Simulation summary

- TiN(111), with a full layer of NH in the places of the next N, one impact of a neutral 25 eV Ar atom, incident along the normal, on a line that passes 1.44 Å from H 1.0 Å above the top and 1.54 Å from H 1.0 Å above the top, slab at 0 K: r2SCAN molecular dynamics (remark: one trajectory, not a mean) maximum H recoil energy in the slab 0.44 eV